Computed values

ordered ZrS<sub>0.5</sub>Se<sub>0.5</sub>Te (space group P3m1, no. 156) | r2SCAN+SOC | computed band gap: 0.00 eV
ordered Sr<sub>0.5</sub>Ca<sub>0.5</sub>F<sub>2</sub> (space group P4/nmm, no. 129), m/n superlattice, m = 2, n = 2 | HSE06 | computed band gap: 9.12 eV